Computed values

r2SCAN run on NaAuZn2Sn (space group I4mm), on the lattice of SrAuZn2Sn finished: average nearest-neighbour interatomic distance = 2.801 angstrom, mean Na-site bond distance (CN = 16) = 3.526 angstrom
r2SCAN run on Sr2GeSe4 (space group P21/m), on the lattice of Sr2GeS4 finished: average nearest-neighbour interatomic distance = 2.520 angstrom, Se-site bond distance averaged over the first neighbor shell = 2.318 angstrom
HSE06+D3 run on Y2CBr2 (space group #166), +2.4% shear, axes [11-20] and [0001] finished: average nearest-neighbour interatomic distance = 2.672 angstrom, distance from bromine to the closest atom in its first coordination shell = 2.883 angstrom, longest Br bond length in the first coordination shell = 2.887 angstrom
PBEsol run on SrRhCl6 (space group #166) finished: average nearest-neighbour interatomic distance = 2.385 angstrom